DFT-r2SCAN run on tetragonal La2MgPd4Ge3 [P-4m2, no. 115] finished: V_zz at the La nucleus = -4.09 ×10²¹ V/m², (V_xx − V_yy)/V_zz at the La site = 0.75, absolute value of eQV_zz/h at the lanthanum nucleus = 20.4 MHz, highest-frequency La NQR line = 4.10 MHz, V_zz at the Mg nucleus = 1.07 ×10²¹ V/m², (V_xx − V_yy)/V_zz at the Mg site = 0.00
r2SCAN shifted to the HSE06 gap run on cubic TiMnCoGe [F-43m, no. 216] finished: α_dir(589 nm) = 14 per μm, theoretical maximum power conversion efficiency of a 0.5 μm thick solar cell from direct absorption = 24.0 %